Calculated properties

At the r2SCAN+rVV10 level, Ga$_{2}$LiSc$_{2}$ (space group No. 127) shows an average DOS within approximately ±0.4 eV of the Fermi level of 0.676 states/eV per atom.